r2SCAN+rVV10 predicts that WTaTeSe3 (space group Pm) has a mean Ta Bader volume of 13.8 Å3, a mean W Bader volume of 15.6 Å3, a mean Te Bader volume of 29.6 Å3 and a mean Se Bader volume of 25.8 Å3.

r2SCAN+U predicts that V2MnAg2BaO8 (space group P-3) has a mean Ag Bader volume of 18.2 Å3, a mean Ba Bader volume of 24.1 Å3, a mean Mn Bader volume of 9.3 Å3, a mean V Bader volume of 7.3 Å3 and a mean O Bader volume of 13.8 Å3.

r2SCAN+rVV10 predicts that ErBi (space group Fm-3m) has a mean Er Bader volume of 17.9 Å3 and a mean Bi Bader volume of 42.2 Å3.

DFT-r2SCAN predicts that Hf2CoZn (space group P4/mmm) has a mean Hf Bader volume of 15.3 Å3, a mean Co Bader volume of 18.8 Å3 and a mean Zn Bader volume of 18.1 Å3.

DFT-r2SCAN gives PtPd4Fe2 (space group Immm) a mean Fe Bader volume of 10.7 Å3, a mean Pd Bader volume of 15.7 Å3 and a mean Pt Bader volume of 18.1 Å3.

DFT-r2SCAN gives MoWNb (space group I4mm) a mean Nb Bader volume of 14.5 Å3, a mean W Bader volume of 18.3 Å3 and a mean Mo Bader volume of 16.6 Å3.

r2SCAN+rVV10 gives Al2Rb3As3 (space group P21/m) a mean Rb Bader volume of 29.0 Å3, a mean Al Bader volume of 7.7 Å3 and a mean As Bader volume of 43.2 Å3.

r2SCAN+rVV10 gives PtBa3P (space group P21/c) a mean Ba Bader volume of 30.7 Å3, a mean Pt Bader volume of 39.3 Å3 and a mean P Bader volume of 40.0 Å3.

DFT-r2SCAN predicts that FeMnCaP2 (space group I-4m2) has a mean Ca Bader volume of 13.7 Å3, a mean Mn Bader volume of 11.6 Å3, a mean Fe Bader volume of 12.4 Å3 and a mean P Bader volume of 23.1 Å3.

r2SCAN+rVV10 predicts that C14H15N3 (space group P-1) has a mean C Bader volume of 9.6 Å3, a mean H Bader volume of 6.3 Å3 and a mean N Bader volume of 18.4 Å3.

DFT-r2SCAN predicts that InZn2Hf (space group P4/mmm) has a mean Hf Bader volume of 15.7 Å3, a mean Zn Bader volume of 17.0 Å3 and a mean In Bader volume of 21.1 Å3.

DFT-r2SCAN predicts that BiYBa2O6 (space group R-3) has a mean Ba Bader volume of 23.5 Å3, a mean Y Bader volume of 11.9 Å3, a mean Bi Bader volume of 12.1 Å3 and a mean O Bader volume of 14.6 Å3.

DFT-r2SCAN gives ScRuB4 (space group Pbam) a mean Sc Bader volume of 9.5 Å3, a mean Ru Bader volume of 13.8 Å3 and a mean B Bader volume of 8.3 Å3.

DFT-r2SCAN predicts that BaSr4H10 (space group R-3m) has a mean Ba Bader volume of 28.1 Å3, a mean Sr Bader volume of 20.2 Å3 and a mean H Bader volume of 15.5 Å3.

DFT-r2SCAN gives Sc8BiS4 (space group I4/m) a mean Bi Bader volume of 43.6 Å3, a mean Sc Bader volume of 15.7 Å3 and a mean S Bader volume of 25.5 Å3.

DFT-r2SCAN gives FeZrScSi2 (space group C2/m) a mean Sc Bader volume of 10.7 Å3, a mean Zr Bader volume of 16.0 Å3, a mean Fe Bader volume of 14.7 Å3 and a mean Si Bader volume of 20.0 Å3.

DFT-r2SCAN predicts that Ga4Pd2Y (space group Pnma) has a mean Y Bader volume of 15.4 Å3, a mean Pd Bader volume of 20.5 Å3 and a mean Ga Bader volume of 16.1 Å3.

DFT-r2SCAN predicts that ZnSnS2O8 (space group R-3) has a mean Zn Bader volume of 8.6 Å3, a mean Sn Bader volume of 19.4 Å3, a mean S Bader volume of 3.4 Å3 and a mean O Bader volume of 13.3 Å3.

DFT-r2SCAN gives MoK2O3S (space group C2/m) a mean K Bader volume of 20.0 Å3, a mean Mo Bader volume of 11.9 Å3, a mean O Bader volume of 18.6 Å3 and a mean S Bader volume of 35.3 Å3.

DFT-r2SCAN predicts that Pt3ZrMg2 (space group P-3m1) has a mean Mg Bader volume of 5.3 Å3, a mean Zr Bader volume of 12.3 Å3 and a mean Pt Bader volume of 26.0 Å3.

r2SCAN+U predicts that PdFe2MgO6 (space group R3) has a mean Mg Bader volume of 4.5 Å3, a mean Fe Bader volume of 7.8 Å3, a mean Pd Bader volume of 11.0 Å3 and a mean O Bader volume of 12.0 Å3.

DFT-r2SCAN gives PdIrB (space group P21/m) a mean Ir Bader volume of 16.0 Å3, a mean Pd Bader volume of 15.4 Å3 and a mean B Bader volume of 6.2 Å3.

r2SCAN+U gives La3Cr2CmV2O12 (space group Pmm2) a mean La Bader volume of 17.4 Å3, a mean Cr Bader volume of 7.2 Å3, a mean Bader volume per curium atom of 16.7 Å3, a mean V Bader volume of 7.3 Å3 and a mean O Bader volume of 11.5 Å3.

r2SCAN+rVV10 gives C8H12N2NiO4S (space group Pmc21) a mean N Bader volume of 11.5 Å3, a mean H Bader volume of 5.5 Å3, a mean Ni Bader volume of 9.3 Å3, a mean C Bader volume of 10.3 Å3, a mean O Bader volume of 14.4 Å3 and a mean S Bader volume of 3.5 Å3.